Computed values

Crystal  Space group  Functional  Formation energy [eV per atom]
cubic MnCuSr2O6  No. 225  DFT (r2SCAN)  -2.02
rhombohedral ordered Hg0.5Cd0.5O  No. 166  DFT (PBEsol)  -0.74